DFT results

When LiBi (P4/mmm) is calculated with PBE+D3, the density of states within about 0.2 eV of the Fermi level is 0.321 states/eV per atom and the mean Fermi velocity is 13.22 10⁵ m/s. We ran GGA-PBEsol on orthorhombic Ni3Ta and found that its density of states within about 0.2 eV of the Fermi level is 0.640 states/eV per atom. When cubic Ti3Sb (Pm-3n, cubic) (ε_[001] = -0.8%, uniaxial) is calculated with GGA-PBE, the density of states within about 0.2 eV of the Fermi level is 1.699 states/eV per atom, the energy relative to the unstrained cell is 0.622 meV/atom and the uniaxial stress, positive in tension is -1.260 GPa. When trigonal ordered W0.5Mo0.5N (P3m1, trigonal) is calculated with DFT-LDA, the density of states within about 0.2 eV of the Fermi level is 0.356 states/eV per atom.